Computed values

Crystal; Symmetry; Theory; Remark; Result
orthorhombic Ba₆Au₃F; #36; DFT (r2SCAN); -; formation energy -1.10 eV per atom
orthorhombic Sc₄NbN₅; #71; DFT (r2SCAN); metallic, and in good metals electrons carry most of the heat; "bulk over shear modulus 1.32; longitudinal sound speed 9.64 km/s; transverse sound speed 5.92 km/s; mean sound speed 6.53 km/s; Debye temperature 871 K; minimum lattice thermal conductivity 2.4 W/(m K)"